First-principles data

Calculations on Ti4NbW3Cu4 in Fmm2 with r²SCAN yield a unit-cell edge length a of 6.326 Å, a b lattice parameter of 6.328 Å, a c lattice constant of 17.73 Å, a density ρ of 10.20 g/cc and an average nearest-neighbor distance of 2.642 Å.
Calculations on YWF6 in Fm-3m with r²SCAN yield an enthalpy of formation of -3.0 eV atom⁻¹.
Calculations on CsLuCdS3 in Cmcm with optB88-vdW yield an orientationally averaged effective hole mass (harmonic average) of 0.627 m₀.
Calculations on CsMnC3N3 in Fm-3m (-2.25% uniaxial strain along [111]) with HSE yield a net magnetic moment μ of 0.1 μB/atom.